Computed values

Q: What does PBEsol give for a complex of N at an interstitial site and an Al vacancy in tetragonal Al3Zr (space group I4/mmm) (vacancy on the 4d Al site, in a hole beside the vacant site, D023 structure) (remark: not checked against measurements)?
A: The E_f − E_f,min for N sites, Al-rich limit bounded by zero native defect formation energy is 2.11 eV, the E_f − E_f,min for N sites, Zr-rich limit bounded by zero native defect formation energy is 0.66 eV and the ΔE_f relative to the most stable N site (midpoint chemical potentials) is 1.10 eV.

Task: estimate the r2SCAN result for a complex of N at an interstitial site and an Al vacancy in hexagonal Al5W (space group P6322) (Al vacancy on the 2d site) (remark: not checked against measurements; probably only metastable against splitting into two defects).
Answer: E_f − E_f,min for N sites, Al-rich limit bounded by zero native defect formation energy 2.78 eV, E_f − E_f,min for N sites, W-rich limit bounded by zero native defect formation energy 2.24 eV and ΔE_f relative to the most stable N site (midpoint chemical potentials) 2.51 eV

Q: What does r2SCAN give for substitutional N (N_Pt) in the off-centre configuration in cubic PtAl2 (space group Fm-3m) (remark: not checked against measurements; a lower pair with a displaced host atom isn't counted)?
A: The E_f − E_f,min for N sites, Pt-rich limit bounded by zero native defect formation energy is 0.36 eV.

Q: What does PBEsol give for a complex of N at an interstitial site and an Al vacancy in trigonal Pt2Al3 (space group P-3m1) (V_Al on the 1a site) (remark: not checked against measurements; a lower pair with a displaced host atom isn't counted; only metastable, as the same atoms are lower as a pair)?
A: The E_f − E_f,min for N sites, Pt-rich limit bounded by zero native defect formation energy is 1.20 eV, the E_f − E_f,min for N sites, Al-rich limit bounded by zero native defect formation energy is 4.41 eV and the ΔE_f relative to the most stable N site (midpoint chemical potentials) is 2.53 eV.

Q: What does r2SCAN give for a complex of N at an interstitial site and a Li vacancy in cubic Al3Li (space group Pm-3m) (remark: not checked against measurements; may not be converged with the cell's size)?
A: The E_f − E_f,min for N sites, Al-rich limit bounded by zero native defect formation energy is 0.55 eV, the E_f − E_f,min for N sites, Li-rich limit bounded by zero native defect formation energy is 0.92 eV and the ΔE_f relative to the most stable N site (midpoint chemical potentials) is 0.74 eV.